{"compound": "DySbSc(001)", "space_group": "P4/nmm", "method": "r2SCAN", "work function [eV]": 2.67}
{"compound": "AlHfZn2(113)", "space_group": "P4/mmm", "method": "r2SCAN", "work function [eV]": 4.03}
{"compound": "MoIr3", "space_group": "Pm-3m", "system": "(110) surface", "method": "r2SCAN", "work function [eV]": 4.70}
{"compound": "CaPd4Sb2", "space_group": "P42/mnm", "system": "(111) surface", "method": "r2SCAN", "work function [eV]": 4.06}
{"compound": "LaOPb(100)", "space_group": "P4/nmm", "method": "r2SCAN", "work function [eV]": 2.56}
{"compound": "Chevrel-phase Mo3Te4(01-12)", "method": "RPBE", "work function [eV]": 4.98}
{"compound": "O5Ti3(101)", "space_group": "C2/m", "method": "r2SCAN", "work function [eV]": 3.25}
{"compound": "Bi2Ce3S(011)", "space_group": "Immm", "method": "r2SCAN", "work function [eV]": 3.05}
{"compound": "HfReTi(031)", "space_group": "Imma", "method": "r2SCAN", "work function [eV]": 3.48}
{"compound": "Cu2Pd3Sr(11-21)", "space_group": "P6/mmm", "method": "r2SCAN+rVV10", "work function [eV]": 4.08}
{"compound": "LiHg3", "space_group": "P63/mmc", "system": "(0001) surface", "method": "PBEsol", "work function [eV]": 4.05}
{"compound": "Pd4GeSi", "space_group": "Pnma", "system": "(001) surface", "method": "r2SCAN", "work function [eV]": 4.63}
{"compound": "Cr3Si-type Mo3Pt(111)", "method": "r2SCAN", "work function [eV]": 4.32}
{"compound": "HfSc(11-22)", "space_group": "P-6m2", "method": "r2SCAN", "work function [eV]": 3.48}
{"compound": "La2IrGe", "space_group": "P21/m", "system": "(10-2) surface", "method": "r2SCAN", "work function [eV]": 2.87}
{"compound": "NbPdTe5(001)", "space_group": "Pnma", "method": "r2SCAN+rVV10", "work function [eV]": 4.87}
{"compound": "Fe7Ta6(20-25)", "space_group": "R-3m", "method": "r2SCAN", "work function [eV]": 4.29}
{"compound": "GeSb3Zr5(11-20)", "space_group": "P63/mcm", "method": "r2SCAN", "work function [eV]": 3.87}
{"compound": "Au8Rh(411)", "space_group": "I4/mmm", "method": "r2SCAN+rVV10", "work function [eV]": 5.24}
{"compound": "GaV7(114)", "space_group": "I4/mmm", "method": "r2SCAN", "work function [eV]": 4.67}
{"compound": "DyMnOs(010)", "space_group": "Cmcm", "method": "r2SCAN", "work function [eV]": 3.21}
{"compound": "As4BaCsFe4(001)", "space_group": "P4/mmm", "method": "r2SCAN", "work function [eV]": 0.84}
{"compound": "eta2-AlCu(20-1)", "space_group": "C2/m", "method": "r2SCAN+rVV10", "work function [eV]": 4.30}
{"compound": "Ga3La2Pd4(111)", "space_group": "Cmce", "method": "r2SCAN", "work function [eV]": 3.11}